[mBEEF] Al₅As₃BN₃ (space group P3m1, trigonal): density of states within about 0.4 eV of the Fermi level = 0.069 states/eV per atom
[MS-B86bl] Ba₂IrO₄ (space group I4/mmm, tetragonal): density of states within about 0.4 eV of the Fermi level = 0.457 states/eV per atom